According to r2SCAN, monoclinic GaAlAsSb in Cm has a ΔE$_{f}$ of -0.4 eV atom⁻¹.